Simulation summary

AuAl₂ [Fm-3m], free-standing 1.49 nm diameter [110] nanowire, 41 atoms per unit cell, composition Al₂₇Au₁₄
functional: r2SCAN
share of the bulk's bonds lost in the ideal cut (bonds of up to 3.12 Å): 17 %
share of undercoordinated atoms in the ideal cut: 59 %